amorphous SiO2 with 4.1 F per nm², etch step (*O)SiF3 + COF2(g) → *OCOF + SiF4(g) (COF2 breaking the last Si-O back bond; once the site has reacted with 2 HF), at the Si that starts bonded to F at 1.56, F at 1.57, F at 1.57 and O at 1.60 Å, whose 1.60 Å bond breaks, 1.45 nm² cell by RPBE//r2SCAN+rVV10 (remark: not checked against measurements; a better way to the gas may need less; one patch of a glass that a learned potential made; one site of one small amorphous model; the surface is metastable, as it has a lower form) -> desorption energy of the gaseous product -0.21 eV
β-Si₃N₄(0001) surface with 6.0 NH₂ and 6.0 NH groups per nm², etch step (*N)2TiF2 + HF(g) + H2O(g) → (*N)TiF3 + *NH + H2O(g) (HF breaking the Ti-N back bond, with H2O as the proton's relay; once the site has reacted with 1 HF; Ti in place of the reacting Si atom; the site also has a dative bond to *NH2), 1.50 nm² cell by r2SCAN+rVV10 (remark: not checked against measurements; a better way to the gas may need less) -> desorption energy of the gaseous product 0.55 eV